DFT results

According to DFT (PBEsol), LuSb2O4Cl [P4/mmm, no. 123] has a hole mass (harmonic mean over directions) of 0.755 m_e, a shear modulus (Hill average) of 48.86 GPa, a Young's modulus (Hill average) of 123.7 GPa, an elastic constant C11 of 197.9 GPa and an elastic constant C12 of 113.7 GPa.
At the r2SCAN+D3(BJ) level, SbNSe [P21/c] (-1% biaxial strain in the (001) plane) shows a hole mass (harmonic mean over directions) of 0.280 m_e.
According to DFT (r2SCAN), Sr2SH2 [P-3m1, no. 164] has a hole mass (harmonic mean over directions) of 0.580 m_e and a median energy of the optical transitions of 7.095 eV.
According to DFT (r2SCAN), Pb3WO6 [Fm-3m, no. 225] has a hole mass (harmonic mean over directions) of 0.307 m_e.